Compound & Symmetry & Case & Theory & Remark & Result \\
\hline
La2Sn5 & P2/m & neutral V(La) (10-fold site), 28-atom cell & r2SCAN & - & avg. 1NN radial relaxation around the defect (+ outward, − inward) -0.111 angstrom; max. displacement of host atoms 0.277 angstrom \\
MoVSe2Te2 & P3m1 & Sc(V), 1 in 4 & PET-OMat-S (machine-learned potential) & doubtful: it includes the strain energy of another functional's geometry & substitution energy E_sub -0.90 eV \\
BaCu2Al & - & (10-10) thin film, about 7 Å thick (on the ordered crystal's own axes), with Au for the outermost Cu & HSE06 & - & computed band gap 0.00 eV \\
GdOCl & P4/nmm & (100) facet, 7.8 Å film & HSE06 & - & ionization potential 6.84 eV \\
Y2BiO2 & I4/mmm & Pd(Bi), 1 in 5 & r2SCAN & - & substitution energy E_sub 1.01 eV \\
Cu3SbSe4 & I-42m & As(Cu) (site 1 of 2), 1 in 12 & PBEsol & - & density of states within about 0.4 eV of the Fermi energy 0.416 states/eV per atom \\
Ta3Al & Cmcm & (010) surface, 9.5 Å film & EAM (force field) & - & surface formation energy 1.68 J/m^2 \\
Fr2CdSe2 & Ibam & neutral H(i), 30-atom cell & HSE06 & - & computed width of the largest electronic gap close to EF 1.581 eV; computed HOMO-LUMO gap 1.581 eV; M_tot per cell 1 μ_B; maximum local spin moment 0.770 μ_B \\
T′-La4Ni3O8 & - & - & r2SCAN & - & M_tot per cell 4 μ_B; maximum local spin moment 0.756 μ_B \\
LiPtSn & F-43m & - & LDA+SOC & - & density of states within about 0.4 eV of the Fermi energy 0.466 states/eV per atom \\
Pd6SnSb2 & P-62m & (10-10) facet, 12.9 Å film & MS-PBEl & - & density of states within about 0.2 eV of the Fermi energy 0.380 states/eV per atom \\
Mg2HgZnTe4 & Pm & I(Te) (next to 1 Hg, 1 Mg and 2 Zn), 1 in 16 & AM05 & - & substitution energy E_sub 0.71 eV \\
Pb4Se3Te & Imm2 & (100) surface, 9.3 Å film & PBEsol & - & ionization potential 4.38 eV \\
CsKSeF6 & P312 & neutral K(i), 27-atom cell, from the pure elements & MS-PBEl & doubtful: it includes the strain energy of another functional's geometry & E_form 0.00 eV \\
Ta2W5 & C2/m & - & PET-OMAD-S (machine-learned potential) & - & GH 96.50 GPa; isotropic Young's modulus in the Voigt–Reuss–Hill (VRH) scheme 257.4 GPa; isotropic Poisson ratio (VRH) 0.334; isotropic aggregate VP 4.541 km/s; vt (polycrystal) 2.267 km/s; θD from the mean sound velocity 299.4 K \\
Mn3Zn2Ga2 & C2/m & (100) facet, 4.5 Å film & r2SCAN & - & magnetization M 1.44 μB per atom \\